DFT results

compound & system & functional & remark & lower limit of log10(uptake rate on TiN(100) / uptake rate on HfO2) at 150 °C & lower limit of log10(uptake rate on TiN(100) / uptake rate on HfO2) at 250 °C & lower limit of log10(uptake rate on TiN(100) / uptake rate on HfO2) at 350 °C & upper limit of lg(R_TiN(100)/R_HfO2) at T = 150 °C & upper limit of lg(R_TiN(100)/R_HfO2) at T = 250 °C & upper limit of lg(R_TiN(100)/R_HfO2) at T = 350 °C \\
\hline
uncovered TiN(100) compared with amorphous HfO2 having an OH density of 6.7 nm⁻² & initial uptake of tetrakis(dimethylamido)hafnium after the inhibitor butanethiol (100 Pa; a full layer wherever it stays), gas-phase precursor at a pressure of 10 Pa & transition-state theory on optB88-vdW//r²SCAN+rVV10 (no better than guessing on published processes) & r2SCAN+rVV10 missed its lab check on sticking probabilities; first steps on ideal surfaces, not a film's selectivity; one patch of a glass that a learned potential made; the limits are for a further step that takes 1 s or no time; this approach missed its lab check on selectivity; uptake on HfO2 may be too low; uptake on TiN(100) is rough & -69.1 & -58.0 & -50.5 & -65.7 & -53.2 & -44.7 \\